According to PBEsol, Y₃Ni₂Ag₃ [P-62m] has a volume of 19.6 Å³/atom.
According to rev-vdW-DF2, Sr₃Ta₂TiO₉ [P-3m1] has a volume of 12.9 Å³/atom.